Si(110), with one H on each top Si atom, etch step (*Si)(*SiH)2SiH + H(g) → (*SiH)2SiH2 + *Si• (H• breaking the Si-Si back bond), 1.25 nm² cell; r2SCAN+rVV10; zero-point correction to the reaction energy (from the separated reactants to the product): 0.19 eV